We ran r2SCAN on tetragonal NbZrCN (P4mm) (+3% strain along [001], no Poisson relaxation) and found that its density of states within about 0.4 eV of the Fermi energy is 0.379 states/eV per atom and its uniaxial normal stress (compression negative) is 13.76 GPa. When monoclinic W₆C₅ (C2/m) ([100] axis strained uniaxially by +0.5%) is calculated with LDA, the density of states within about 0.4 eV of the Fermi energy is 0.342 states/eV per atom, the energy relative to the unstrained structure is 0.428 meV atom⁻¹ and the uniaxial normal stress (compression negative) is 2.669 GPa. When hexagonal In₉Ni₂K (P6/mmm) is calculated with PBEsol, the density of states within about 0.4 eV of the Fermi energy is 0.345 states/eV per atom. When trigonal Al₁₀MoW (P312) is calculated with LDA, the density of states within about 0.4 eV of the Fermi energy is 0.180 states/eV per atom. We ran r2SCAN on La3TiAl2O9 (Cmmm) and found that its density of states within about 0.4 eV of the Fermi energy is 0.187 states/eV per atom, its near-EF spin polarization is 60.74 % and its maximum site-projected spin moment is 0.705 μ_B. We ran PBE on tetragonal Sn₂AlMn₂In (P4mm) (AFM stacking of FM (100) layers) and found that its density of states within about 0.4 eV of the Fermi energy is 0.593 states/eV per atom, its maximum site-projected spin moment is 3.065 μ_B and its total energy relative to the ferromagnetically initialized calculation is 4.18 meV per Mn atom. When L10 PtCo (treated as non-magnetic) is calculated with PBEsol, the density of states within about 0.4 eV of the Fermi energy is 2.101 states/eV per atom and the energy difference ΔE relative to the calculation started from ferromagnetic (FM) order is 274.3 meV per Co atom. We ran PBE on monoclinic MoBaP₂O₈ (C2/m) (+1.6% (001) biaxial strain, out-of-plane dimension fixed) (remark: doubtful) and found that its density of states within about 0.4 eV of the Fermi energy is 0.227 states/eV per atom and its near-EF spin polarization is 99.66 %.